Simulation summary

Calculations on Ag3Y2Ba(110) surface [P4/mmm] (10.5 Å thick film) with DFT (LDA) yield a WF of 2.3 eV. With DFT-r2SCAN, we obtain for a neutral Rh vacancy (10-fold site) in La3Rh9B2Ge [P-3m1] (30-atom cell) (remark: doubtful: the result may have an error that comes from the set-up or the analysis) an average nearest-neighbor outward relaxation at the defect site of -0.245 Å. With WC, we obtain for ordered CuTa0.5Nb1.5Sb3 [Fmm2] (remark: doubtful: it includes the strain energy of another functional's geometry) a formation energy per atom of -0.1 eV/atom. Calculations on ordered In0.2Ga0.2Al0.6Sb [R3m] with DFT-r2SCAN yield a me* of 0.07 mₑ. With AM05, we obtain for Cd substituting for Ca in Ca2YAu2AgIn3 [Cm] (1 in 6) a DOS near EF (about ±0.4 eV) of 0.479 states/eV per atom. With HSE06+D3(BJ), we obtain for a chlorine-for-sulfur substitution in HfSSe [P-1] (substitution level 1/12) a computed largest eigenvalue gap in the neighborhood of the Fermi level of 1.526 eV and a computed E_LUMO − E_HOMO of 0.000 eV. Calculations on an atomically thin sheet of PdLi2I6 [P-31m] (1-layer) with HSE06+D3 yield an E_vac − E_VBM of 6.7 eV. With PBEsol+DMFT, we obtain for Ta substituting for Zr in Zr2FeAl3 [R-3m] (1 in 8) a maximum long-time d-shell magnetic moment in the paramagnetic phase of 1.383 μB and a max. instantaneous d moment of 2.139 μB. With MACE-MPA-0 (machine-learned potential), we obtain for Cl substituting for S in La8P3NS3 [R-3m] (1 in 6) an energy of substitution of 0.6 eV. With DFT-PBEsol, we obtain for Nb4TaZrN6 [P3m1] a DOS near EF (about ±0.4 eV) of 0.247 states/eV per atom. Calculations on AlCr(110) surface [P4/nmm] (12.6 Å thick film) with HSEsol (remark: doubtful: it includes the strain energy of another functional's geometry) yield a surface energy of 2.2 J m⁻². Calculations on an atomically thin sheet of ordered MoS0.5SeTe0.5 with DFT-HSE06 yield a computed largest eigenvalue gap in the neighborhood of the Fermi level of 1.847 eV and a computed E_LUMO − E_HOMO of 1.847 eV.